Calculated properties

Calculations on BaSrBe4P4 (space group Cmmm) with HSE06 yield a theoretical bandgap energy of 1.14 eV.

Calculations on V4O4(PO4)F (space group P4/n) with r²SCAN+U yield a density of 3.73 g/cc and an E$_{compound}$ − E$_{competing}$ phases of 78 meV per atom.